Calculated properties

Crystal, Symmetry, System, Method, Remark, Defect formation energy [eV]
Al1 Ga1 P2, "Cm, monoclinic", "neutral aluminum-on-gallium antisite (site 2 of 2), 32-atom cell, from the pure elements", PET-OMat-S+D3(BJ) (machine-learned potential), -, -0.35
pyrite-type gold diantimonide, -, "neutral gold-on-antimony antisite, 24-atom cell, Au-rich", RPBE, doubtful: it includes the strain energy of another functional's geometry, 0.69
Ge15 Sn1, "P3m1, trigonal", "neutral germanium vacancy (site 6 of 15), 48-atom cell, Sn-rich", PBEsol, -, 2.30
Ge1 O6 Si2, "C2, monoclinic", "neutral oxygen vacancy (site 1 of 3), 36-atom cell, from the pure elements", SevenNet-l3i5 (machine-learned potential), -, 4.27
rocksalt barium oxide, "Fm-3m, cubic", "neutral oxygen vacancy, 32-atom cell, Ba-rich", PBE+D3(BJ), doubtful: it includes the strain energy of another functional's geometry, 1.13
SnSi5Ge6, P3m1, "neutral Ge vacancy (site 1 of 6), 36-atom cell, from the pure elements", PBEsol, -, 2.57
Pd1 Pt1 W1, "Imm2, orthorhombic", "neutral palladium-on-tungsten antisite, under -1.2% of biaxial strain in the (001) plane (on the ordered crystal's own axes), 27-atom cell, from the pure elements", PBEsol, -, 0.68
Ge1 N4 Si2, "Pm, monoclinic", "neutral nitrogen vacancy (site 1 of 8), 28-atom cell, from the pure elements", PBEsol+D3, doubtful: it includes the strain energy of another functional's geometry, 5.49